Computed values

We ran GGA-PBEsol on Zr3TiNb2Ge4 in Amm2 (+4.5% shear strain between [001] and [010]) and found that its density of states within about 0.2 eV of the Fermi level is 0.478 states/eV per atom, its energy relative to the unstrained cell is 10.70 meV/atom and its shear stress is 4.357 GPa.
When Cr3Si-type Nb3Al is calculated with r²SCAN, the density of states within about 0.2 eV of the Fermi level is 1.501 states/eV per atom.